{"compound": "amorphous In-Ga-Zn oxide (In:Ga:Zn = 1:3:2)", "system": "O atom (neighbours Ga at 1.84 Å (which has 3 O), Ga at 2.04 Å (4 O), Zn at 2.11 Å (5 O), In at 2.34 Å (5 O); 2.87 Å from the defect) at an O vacancy (charge +1; the missing O was bonded to 2 Ga and 1 Zn; nearest metals Ga at 1.8 Å, Ga at 1.8 Å, Zn at 2.1 Å, Ga at 2.9 Å and Zn at 3.5 Å)", "method": "r2SCAN", "remark": "not checked against measurements; a learned potential made the glass; this form is never the stable one in HSE06", "A_iso(¹⁷O) [MHz]": -32.9, "smallest-magnitude principal value of the ¹⁷O hyperfine tensor [MHz]": -20.7, "oxygen-17 principal hyperfine parameter A of intermediate magnitude [MHz]": -20.9, "principal ¹⁷O HFCC (largest in magnitude) [MHz]": -57.0}
{"compound": "amorphous Ga-Zn mixed oxide with a molar Ga-to-Zn ratio of 1:1", "system": "O atom (neighbours Ga at 1.84 Å (which has 3 O), Ga at 1.93 Å (5 O), Ga at 1.97 Å (4 O); 1.97 Å from the defect) at an O vacancy holding one H (charge 0; as H on metal; the missing O was bonded to 3 Ga; nearest metals Ga at 1.8 Å, Ga at 1.9 Å, Ga at 2.3 Å, Zn at 3.1 Å and Zn at 3.2 Å)", "method": "r2SCAN", "remark": "not checked against measurements; a learned potential made the glass; this form is never the stable one in HSE06", "A_iso(¹⁷O) [MHz]": -87.0, "smallest-magnitude principal value of the ¹⁷O hyperfine tensor [MHz]": -61.0, "oxygen-17 principal hyperfine parameter A of intermediate magnitude [MHz]": -61.0, "principal ¹⁷O HFCC (largest in magnitude) [MHz]": -140}